We ran r2SCAN meta-GGA on a neutral Hf-site vacancy (site 2 of 2) in Hf<sub>4</sub>MgS<sub>8</sub> (space group #12) (simulation box of 26 atoms) and found that its density of states within about 0.4 eV of the Fermi level is 0.008 states/eV per atom.
When PdRh<sub>2</sub>Sb (space group #139) is calculated with HSE06 hybrid DFT, the density of states within about 0.4 eV of the Fermi level is 0.668 states/eV per atom.